DFT results

| Formula | Space group | System | Method | Result |
|---|---|---|---|---|
| CuSr2SbO6 | Fm-3m, cubic | +1% uniaxial deformation along [001] | MACE-MPA-0 (machine-learned potential) | strain energy 0.396 meV/atom; axial stress under uniaxial loading (tensile positive) 0.941 GPa |
| Sr2CrReO6 | Fm-3m | -2.4% biaxial strain in the (111) plane | SevenNet-0 (machine-learned potential) | strain energy 10.28 meV/atom; half-trace of the in-plane stress tensor (compression negative) -5.678 GPa |
| magnesia (MgO) | - | (111) plane strained biaxially by +1.6% | PET-OMat-S (machine-learned potential) | strain energy 5.561 meV/atom; half-trace of the in-plane stress tensor (compression negative) 5.646 GPa |
| HgCdAsI | R3m, rhombohedral | under biaxial strain of -3% in the (0001) plane, other dimensions fixed | DFT (PBE) | strain energy 18.14 meV/atom; half-trace of the in-plane stress tensor (compression negative) -2.800 GPa |